Calculated properties

Task: estimate the transition-state theory on HSE06-D3(BJ)//r2SCAN+rVV10 with a ωB97M-V cluster correction result for the etch step (*Si)2(*SiH)Si(NH2) + HCl(g) → (*Si)2SiCl(NH2) + *SiH2 (HCl breaking the Si-Si dimer bond) on Si(100)-2×1 with each dimer capped by one NH2 and one H and all NH2 aligned along one side of the row (A_cell = 1.18 nm²) (remark: r2SCAN+rVV10 missed its lab check on barriers; a higher saddle may lie on the way; a proton is already shared or passed in the adsorbed state).
Answer: log₁₀ of the surface reaction rate constant k (s⁻¹) from the adsorbed state at 25 °C -11.8, log₁₀ of the surface reaction rate constant k (s⁻¹) from the adsorbed state at 250 °C -0.9 and log₁₀ of the surface reaction rate constant k (s⁻¹) from the adsorbed state at 600 °C 5.0

Task: estimate the rev-vdW-DF2 result for CH3CH2CH3 on Rh(100).
Answer: zero-point energy change on adsorption (ΔZPE) -0.04 eV, net charge of the adsorbed species by Bader analysis 0.00 e, adsorbate-induced work function change, one adsorbate per 1.16 nm² -0.44 eV and highest harmonic wavenumber of the adsorbate 3005 cm⁻¹

Q: What does r2SCAN give for a Zn atom (bonded to 4 O; 2.11 Å from the defect) at an O vacancy (charge +2; the missing O was bonded to 4 Zn; nearest metals Zn at 2.1 Å, Zn at 2.6 Å, Zn at 2.8 Å, Zn at 2.9 Å and Ga at 3.5 Å) in amorphous In-Ga-Zn oxide (In:Ga:Zn = 1:3:6) (remark: not checked against measurements; a learned potential made the glass; without the cell's charged background, about 0.2 eV higher per unit of positive charge; with the core hole its sign may differ)?
A: The initial-state Zn 1s binding energy relative to the average for zinc in the defect-free film is 0.78 eV and the initial-state Zn 1s core-level shift (CLS) from the same atom's binding energy in the pristine structure is 0.95 eV.

Q: What does DD-PBE0 on HSE06 geometries give for the C_O–Sc_Hf center in m-hafnium oxide (charge 0, spin 1/2, on the O site with 3 Hf at a mean 2.08 Å, about C1 symmetry, nucleus: O with 3 Hf at 2.04 to 2.11 Å, 2.73 Å from the atom with the most spin)?
A: The isotropic hyperfine interaction with the oxygen-17 nucleus is -12.5 MHz, the anisotropic ¹⁷O hyperfine coupling constant b (A∥ = a + 2b) is -6.24 MHz, the electric quadrupole interaction constant eQV_zz/h of O-17 is 1.03 MHz and the ∫(ρ↑ − ρ↓) dV over the atom's Voronoi cell is 0.040 electrons.

Q: What does optB88-vdW//rev-vdW-DF2 give for NH2NH on Ir(111) in the presence of preadsorbed Cp (1.9 × 10¹⁴ cm⁻²) (slab cell with a surface area of 1.61 nm²) (remark: the same calculation in rev-vdW-DF2 missed its lab check on clean surfaces; the layer has a lower arrangement that the search missed; the clean surface's cell may differ in width)?
A: The coverage-induced change in adsorption energy from the clean surface (positive if weaker) is 0.44 eV.

Q: What does RPBE//rev-vdW-DF2 give for Cl on TaSi2(10-12), Si-terminated and precovered with 5.2 Cl adatoms/nm² (slab cell with a surface area of 1.53 nm²) (remark: the same calculation in rev-vdW-DF2 missed its lab check on clean surfaces)?
A: The adsorption energy E_ads (negative = bound) is -3.20 eV and the coverage-induced change in adsorption energy from the clean surface (positive if weaker) is -0.09 eV.

Q: What does RPBE//rev-vdW-DF2 give for Al(CH3)2 adsorbed on Al-terminated γ-TiAl(110) precovered with 17.5 Al per nm² (slab cell with a surface area of 1.37 nm²) (remark: the same calculation in rev-vdW-DF2 missed its lab check on clean surfaces; an adsorbed state may be short-lived)?
A: The formation energy E_f with respect to solid aluminum and gaseous CH4 and H2 is 1.25 eV and the coverage-induced change in adsorption energy from the clean surface (positive if weaker) is 0.13 eV.

Q: What does optB88-vdW//rev-vdW-DF2 give for the surface reaction SiH3Cl* → SiH2Cl* + H* on the (110) face of CsCl-type RuSi with mixed Ru–Si termination and 2.1 preadsorbed C(CH2)3 per nm² (0.97 nm² cell, tmm: trimethylenemethane) (remark: not checked against measurements; it may split as it lands)?
A: The Δ_rE for separately adsorbed species is -0.19 eV.

Task: estimate the HSE06 result for interstitial H in the near-interface region of a pseudomorphic Al0.5Ga0.5N/GaN(0001) heterostructure (6.3 Å deep on the Al0.5Ga0.5N side of interface 1 with Ga-polar (0001) GaN, q = +1: 1 Ga + 1 N neighbours, q = -1: 1 Al + 2 Ga neighbours) (remark: one site in one model; its depth differs with its charge; this method missed its lab check).
Answer: +1/-1 trap level above the GaN valence band edge 2.88 eV, E_c − E(+1/-1), GaN 0.33 eV, +1/-1 trap level above the Al0.5Ga0.5N valence band edge 3.11 eV and E_c − E(+1/-1), Al0.5Ga0.5N 1.04 eV

Task: estimate the r2SCAN+rVV10 result for P21/c Hf0.25Zr0.75O2 with 6.25% of the cations replaced by Ti (0 GPa, Zr23Hf7Ti2O64 quasirandom supercell, single configuration).
Answer: average Bader charge of Ti 2.35 e, average Bader charge of Zr 2.68 e, average Bader charge of Hf 2.72 e and average Bader charge of O -1.33 e

Task: estimate the r2SCAN result for an O atom (bonded to 1 In and 2 Ga; 3.12 Å from the defect) at an O vacancy holding one H (charge -1; as H on metal; the missing O was bonded to 1 In and 2 Ga; nearest metals Ga at 1.7 Å, Ga at 1.9 Å, In at 1.9 Å, In at 3.2 Å and In at 3.3 Å) in a-InGaO (In:Ga = 2:1) (remark: not checked against measurements; a learned potential made the glass; it may ionize in a larger cell; metals trap two of the electrons, and in HSE06 such forms are almost never as stable as charge +1; without the cell's charged background, about 0.2 eV higher per unit of positive charge; with the core hole its sign may differ).
Answer: initial-state O 1s binding energy relative to the average for oxygen in the defect-free film -0.15 eV and initial-state O 1s core-level shift (CLS) from the same atom's binding energy in the pristine structure 0.20 eV

Q: What does ωB97M-V/SMD//B3LYP-D4 with no outer waters give for [Au(C3H2O4)(OH)(H2O)](aq) (square planar, singlet, ligand bound by 2 carboxyl O; ligand, in any protonation state: malonate)?
A: The E(HOMO) is -10.512 eV, the LUMO energy level (E_LUMO, potentially a diffuse state) is -1.286 eV, the solvation free energy (continuum model) is -146.3 kJ mol⁻¹ and the net dipole moment is 11.99 D.

Task: estimate the HSE06 on r2SCAN geometries result for an In atom (bonded to 6 O; 3.09 Å from the defect) at an O vacancy with one H 3.4 Å away (charge -1; as H on metal; the missing O was bonded to 2 In, 1 Ga and 1 Zn; the metals nearest to the vacant site are In at 1.9 Å, In at 1.9 Å, In at 2.5 Å, Zn at 2.5 Å and Ga at 3.3 Å) in amorphous oxide with a metal composition of In:Ga:Zn = 3:1:1 (remark: such values missed their lab check, which had only other elements; a learned potential made the glass; metals trap two of the electrons, and in HSE06 such forms are almost never as stable as charge +1).
Answer: C_Q (e²qQ/h) of ¹¹⁵In 293 MHz

Task: estimate the HSE06 on r2SCAN geometries result for an O atom (bonded to 3 In and 1 Ga; 3.69 Å from the defect) at an O vacancy (charge +2; the missing O was bonded to 1 In, 2 Ga and 1 Zn; nearest metals In at 2.4 Å, Ga at 2.5 Å, Zn at 2.7 Å, Ga at 2.8 Å and Zn at 3.2 Å) in amorphous In-Ga-Zn oxide (In:Ga:Zn = 1:4:1) (remark: such values missed their lab check; a learned potential made the glass; includes a lasting rearrangement of the glass).
Answer: ¹⁷O NMR quadrupolar coupling parameter C_Q 3.16 MHz

Task: estimate the PBEsol on r2SCAN geometries result for vacancy-mediated Sb diffusion in zirconium diboride (P6/mmm, No. 191) (on the Zr sublattice, in a pair with one Zr vacancy) (remark: not checked against measurements; an upper bound; activation energies built on it missed their lab check).
Answer: in-plane migration barrier, (001) plane 5.08 eV, E_m (3D), upper bound 8.73 eV and highest saddle-point energy for solute jumps, relative to the most stable solute–vacancy pair 0.88 eV

Task: estimate the LAK on r2SCAN geometries result for an O atom (bonded to 2 In and 1 Zn; 3.86 Å from the defect) at two interstitial H from a split H2 (charge 0; as one H on metal and a hydroxyl; the metals nearest to either H are In at 1.8 Å, Zn at 2.3 Å, Zn at 2.4 Å, In at 2.8 Å and In at 2.8 Å) in amorphous In-Zn oxide (In:Zn = 5:1) (remark: such values missed their lab check; a learned potential made the glass).
Answer: ¹⁷O NMR quadrupolar coupling parameter C_Q 4.22 MHz

Q: What does LAK on r2SCAN geometries give for an O atom (bonded to 3 In and 1 Zn; 3.93 Å from the defect) at an O vacancy with one H 3.6 Å away (charge -1; as H on metal; the missing O was bonded to 1 In and 3 Zn; the metals nearest to the vacant site are In at 2.0 Å, Zn at 2.1 Å, In at 2.4 Å, In at 2.6 Å and Zn at 3.1 Å) in a-InZnO (In:Zn = 1:1) (remark: such values missed their lab check; a learned potential made the glass; it may ionize in a larger cell; metals trap two of the electrons, and in HSE06 such forms are almost never as stable as charge +1)?
A: The ¹⁷O NMR quadrupolar coupling parameter C_Q is -1.68 MHz.

Q: What does DD-PBE0 on HSE06 geometries give for Cd_Si in zinc-blende Si0.5Ge0.5 (F-43m, No. 216) (an ordered alloy, charge 0, spin 1, about C3v symmetry, nucleus: Ge with 3 Si at 2.37 Å and 1 Cd at 2.50 Å, 4.21 Å from the atom with the most spin) (remark: the ground state is unsure; probably depends on the cell's size; rough, as it's sensitive to the k-mesh; the isotropic part lacks core polarization)?
A: The isotropic component of the germanium-73 hyperfine tensor is 3.46 MHz and the ⁷³Ge dipolar hyperfine constant T (A∥ = a_iso + 2T) is 0.34 MHz.

Task: estimate the r2SCAN+rVV10 result for the reaction O-SiHMe(OEt)* + H2O → O-SiHMe(OH)* + EtOH (co-reactant's ligand exchange; following O-H* + SiHMe(OEt)2 → O-SiHMe(OEt)* + EtOH; the grafted Si is bonded to one O of the surface) on α-cristobalite SiO2(101) surface with 4.9 single silanol groups/nm² (A_cell = 1.63 nm²).
Answer: ΔZPE‡ relative to the adsorbed pre-reaction complex -0.08 eV, zero-point energy of the transition state relative to that of the isolated reactants 0.04 eV, ΔZPE of adsorption prior to reaction 0.12 eV and zero-point energy correction to the reaction energy (separated reactants to separated products) 0.10 eV

Q: What does r2SCAN+rVV10 give for the reaction Se-Se + HF → Se-F + H-Se of one molecule with one Se-Se bond in As2Se3 glass (3-bond average, typical sites) (remark: barely checked against measurements; a learned potential made the glass; probably about 0.2 eV too low, to judge by coupled cluster on molecules; many such bonds gave no path; at some sites the attacked bond doesn't fully break)?
A: The energy of the transition state with respect to the separated reactants (free molecule and glass) is 1.70 eV and the activation energy relative to the molecule's lowest-energy state next to the bond is 2.08 eV.

Q: What does r2SCAN give for Fe on Li's site in ferroelectric LiTaO3 (R3c)?
A: The nearest-neighbour Fe–O distance, charge state +4 is 1.83 Å, the distance of the Fe atom from the lattice site, charge +4 is 0.27 Å, the nearest-neighbour Fe–O distance, charge state +2 is 1.95 Å, the distance of the Fe atom from the lattice site, charge +2 is 0.08 Å, the nearest-neighbour Fe–O distance, charge state +1 is 2.06 Å and the distance of the Fe atom from the lattice site, charge +1 is 0.17 Å.

Q: What does transition-state theory with Eckart tunneling on PBE0-D3(BJ)//ωB97X-D3(BJ) give for the gas-phase insertion NbH3Cp2 + SiF2 → NbH2(SiHF2)Cp2 (remark: the same calculation in ωB97M-V missed its lab check on rates; overstated, as the saddle lies below the reactants; may be far slower at low pressure)?
A: The log10 of the high-pressure-limit rate constant (cm³ molecule⁻¹ s⁻¹) at 100 °C is -12.1, the log10 of the high-pressure-limit rate constant (cm³ molecule⁻¹ s⁻¹) at 200 °C is -12.7, the log10 of the high-pressure-limit rate constant (cm³ molecule⁻¹ s⁻¹) at 300 °C is -13.1 and the log10 of the high-pressure-limit rate constant (cm³ molecule⁻¹ s⁻¹) at 400 °C is -13.3.

Q: What does HSE06 give for interstitial Al in zinc-blende BP (F-43m) (charge +2, 1 unpaired electron) (remark: from a small supercell, whose images affect the defect strongly; the force constants are rough)?
A: The isotropic on-site force constant of Al is 19.6 eV/Å².

Q: What does LC-ωPBE-D3(BJ)/SMD//B3LYP-D4 give for the cleavage of the Si–Ge bond by aqueous OH⁻ in the SiF3-Ge(SiH3)3 cluster model of SiGe (plus 3 explicit H2O, etchant conc. 1 M, proceeding associatively) (remark: this method missed its lab check; rough, as its top isn't a saddle; ωB97M-V's barriers for Ge and SiGe are far above those from measured etch rates)?
A: The Gibbs free energy barrier at 25 °C (largest rise from the reactants or any preceding minimum) is 46.1 kJ mol⁻¹ and the lg(k/s⁻¹) per bond from Eyring theory at 25 °C and c(etchant) = 1 mol/L is 4.7.

Q: What does HSE06 give for Ag_Ga in beta-gallium oxide (charge -1, spin 1/2, on the Ga site with 6 O at a mean 2.00 Å, about C1 symmetry, nucleus: Ga with 4 O at 1.81 to 1.87 Å, 3.29 Å from the atom with the most spin)?
A: The nuclear quadrupole coupling constant (NQCC) of gallium-69 is -18.4 MHz, the asymmetry parameter of the electric-field-gradient (EFG) tensor is 0.72, the ∫(ρ↑ − ρ↓) dV over the atom's Voronoi cell is 0.001 electrons, the s contribution to the site's PAW-sphere spin magnetisation is -0.001 electrons and the d-orbital spin population in the atom's PAW sphere is 0.001 electrons.

Task: estimate the r2SCAN result for Pd at the coincidence boundary between Mo (110) and TiN (001) (substituting at the most open Mo lattice site, areal density one solute per 0.84 nm², 12:10 cell matching, rotation angle 26.2°, TiN in-plane strains of -1.9% and -4.1%) (remark: not checked against measurements; an idealized interface, with no sites tried inside the TiN).
Answer: E_seg vs. substitutional solute in bulk Mo (E_seg < 0: segregation favored) -1.09 eV

Q: What does B3LYP-D4/C-PCM give for the Si-N bond-breaking reaction in wet etching of silicon nitride by aqueous F⁻ (cluster model Si(OH)3-NHSiH3) (plus 6 explicit H2O, etchant conc. 1 M, proceeding associatively) (remark: this method missed its lab check; ωB97M-V's Si-N barriers are far below those from measured etch rates)?
A: The free energy rise between the two structures that determine the ωB97M-V barrier (25 °C) is 58.9 kJ mol⁻¹.

Task: estimate the HSE06 on r2SCAN geometries result for an O atom (neighbours Ga at 1.78 Å (which has 4 O), Ga at 1.79 Å (4 O); 3.28 Å from the defect) at an O vacancy holding one H (charge -1; as H on metal; the missing O was bonded to 2 Ga and 1 Zn; nearest metals Ga at 1.6 Å, Zn at 2.0 Å, Ga at 2.9 Å, Zn at 3.0 Å and Zn at 3.3 Å) in a-GaZnO (Ga:Zn = 1:5) (remark: such values missed their lab check; a learned potential made the glass; metals trap two of the electrons, and in HSE06 such forms are almost never as stable as charge +1).
Answer: ¹⁷O NMR quadrupolar coupling parameter C_Q -5.77 MHz and EFG tensor asymmetry 0.75

Q: What does DD-PBE0 on HSE06 geometries give for the Mg_Al–Zr_Al center in wurtzite aluminum nitride (charge +1, spin 1/2, about Cs symmetry, nucleus: Mg with 4 N at 1.99 to 2.18 Å, part of the defect, 2.18 Å from the atom with the most spin) (remark: the isotropic part lacks core polarization)?
A: The ²⁵Mg isotropic hyperfine coupling constant is 7.58 MHz and the ²⁵Mg axial hyperfine parameter b (A∥ = a + 2b) is -2.19 MHz.

Q: What does r2SCAN on PBEsol geometries give for amorphous Ta54Si36N10 (melt-quenched) (remark: a learned potential made the glass)?
A: The density of states at the Fermi level is 0.44 states/(eV atom).

Q: What does rev-vdW-DF2 give for Al(CH3)2Cl on Al/Ni-terminated NiAl(110) with preadsorbed acac (2.4 nm⁻²) (1.64 nm² cell, acac: acetylacetonate)?
A: The net charge of the adsorbed species by Bader analysis is -0.20 e, the change in surface work function after adsorption is 0.13 eV and the highest harmonic wavenumber of the adsorbate is 3007 cm⁻¹.

Q: What does HSE06 give for Au_i in argutite (germanium dioxide) (most stable configuration on the diffusion path) (remark: not checked against measurements)?
A: The lowest eigenvalue of the elastic dipole tensor in charge state +3, with the Fermi level at the VBM (positive for lattice expansion) is 33.4 eV, the middle eigenvalue of the elastic dipole tensor, charge state +3, E_F at the valence band maximum (positive for lattice expansion) is 43.4 eV and the largest eigenvalue of the defect force-dipole tensor at charge +3, with the Fermi level at the valence band edge (positive when the defect expands the lattice) is 46.2 eV.